Simulation summary

Task: estimate the OFR2 result for BaPt$_4$Si$_4$ (space group I4/m).
Answer: density of states within about 0.4 eV of the Fermi level 0.280 states/eV per atom

Task: estimate the N12 result for a (10-10)-oriented surface of TaIrCo (space group P6$_3$/mmc) (14.6 Å slab).
Answer: surface energy 2.81 J/m²

Q: What does PBEsol give for the (110) surface of Ir5Pt (space group P4/mmm) (5.8 Å film)?
A: The density of states within about 0.2 eV of the Fermi level is 1.338 states/eV per atom.

Task: estimate the PBEsol result for La4YCu5 (space group P4/mmm) (remark: without LO-TO splitting).
Answer: highest zone-center phonon frequency 148 cm⁻¹